DFT results

crystal; system; functional; remark; result
Si substituting for Al at the coincidence interface of Al3Sc(111) with Ti-terminated TiN(111); areal solute density 1/0.87 nm⁻², commensurate 1:4 surface cells, θ = 0°, ε(TiN) = -3.4%, -3.4%; DFT (PBEsol); "not checked against measurements; an idealized interface, with no sites tried inside the TiN"; solute segregation energy to the energetically preferred site from a substitutional site in bulk Al3Sc (negative if bound) -0.35 eV
Si substituting for Sc at the coincidence interface of Al3Sc(111) with two sheets of graphene; substituting on the most compressed Sc site, one solute atom per 0.87 nm², matched at 3:16 surface cells, rotated by 30°, graphene strained by 1.8% and 1.8%; r2SCAN+rVV10; "not checked against measurements; an idealized interface, with no sites tried inside the graphene"; energy change on moving the solute from a substitutional site in bulk Al3Sc to the segregation site -0.50 eV
Cu on the Sc sublattice at the Σ5 (210)[001] symmetric tilt GB of Cu3Au-type Al3Sc; solute at the Sc site with the most free volume, 1 atom per 1.12 nm²; r2SCAN meta-GGA; "not checked against measurements; the solute relaxes over 1 Å off that site"; energy change on moving the solute from a substitutional site in bulk Al3Sc to the segregation site -0.85 eV
substitutional Cl on Al sites at the Al3Sc(111)/TaN(0001) interface (WC-type TaN, Ta-terminated); substituting for Al 1.1 Å from the interface plane, one solute atom per 0.87 nm², matched at 1:4 surface cells, rotated by 0°, TaN strained by -1.6% and -1.6%; r2SCAN meta-GGA; "not checked against measurements; an idealized interface, with no sites tried inside the TaN"; energy change on moving the solute from a substitutional site in bulk Al3Sc to the segregation site 0.21 eV